{"compound": "the product complex of the gas-phase protolysis Rh(acac)(cod) + HCl → Rh(cod)Cl + Hacac", "system": "singlet; Hacac: acetylacetone (enol), acac: acetylacetonate, cod: 1,5-cyclooctadiene", "method": "r2SCAN-D4//ωB97X-D3(BJ)", "remark": "not checked against measurements", "relative enthalpy ΔH at 298 K (isolated reactants taken as zero) [kJ mol⁻¹]": -45.8}
{"compound": "gas-phase reaction AlCl2(OCH2CF3) → AlCl2 + OCH2CF3", "method": "a collision-limit estimate on ωB97M(2)//PBE0-D3(BJ)", "remark": "not checked against measurements", "log10 of the upper-bound first-order rate constant (s⁻¹) in the high-pressure limit at 200 °C": -34.2, "log10 of the upper-bound first-order rate constant (s⁻¹) in the high-pressure limit at 300 °C": -24.8, "log10 of the upper-bound first-order rate constant (s⁻¹) in the high-pressure limit at 400 °C": -18.1}